Compound	Space group	Case	Method	Remark	Result	expt.
LiIn	Pm-3m	(110) surface, 14.2 Å film	r2SCAN+D4	-	density of states N(E) averaged over approximately E_F ± 0.2 eV 0.265 states/eV per atom	-
ScZnInO4	No. 160	-	DFT (PBE)	-	cell volume per atom 13.1 Å3/atom	-
Ti2SiGe	C2/m	-	DFT (r2SCAN)	-	cell volume per atom 15.2 Å3/atom	-
MgZnO2	Pmn21	Al substituting for Mg, under +2% of biaxial strain in the (001) plane ({0001} on the underlying hexagonal axes), 25% Al	rSCAN	-	computed largest gap near E_F 2.015 eV; computed highest occupied to lowest unoccupied eigenvalue gap 0.000 eV	Mg0.5Zn0.5O (alloy): band gap = 4.5 eV (film)
CuSn3O4	I4mm	sheet, 1 layer	DFT (LDA)	-	formation energy per atom -1.16 eV per atom	-
L11 NiCu(10-10) surface	No. 166	4.3-Å-thick slab	DFT (PBEsol)	-	density of states N(E) averaged over approximately E_F ± 0.2 eV 1.183 states/eV per atom; spin polarisation in the vicinity of the Fermi level -61.20 %; largest local spin magnetic moment μ_spin 0.563 μ_B	-
ordered MgSi0.75Ge0.25N2	No. 1	-	DFT (LDA)	-	mean interatomic distance between silicon and its 4 nearest neighbouring atoms 1.747 Å	-
LuSiGeNbO8	No. 119	-	WC	doubtful: it includes the strain energy of another functional's geometry	enthalpy of mixing ΔH_mix from the I-4m2 end members LuSi2NbO8 and LuGe2NbO8 0.726 meV atom⁻¹	-
In3P2Sb	No. 20	-	PBE+D3(BJ)	-	formation energy per atom -0.12 eV per atom	-
TaWMo	Fmm2	-	DFT (PBE)	doubtful: it includes the strain energy of another functional's geometry	formation energy per atom -0.07 eV per atom	-
LaSe	-	film with its surfaces parallel to the (110) planes, t ≈ 8 Å, outermost La atoms replaced with Lu	DFT (PBEsol)	-	workfunction 3.39 eV	-
alpha-cristobalite GeO2	P41212	(001) surface, 9.1 Å film	DFT (PBE)	-	surface energy 1.41 J/m2	-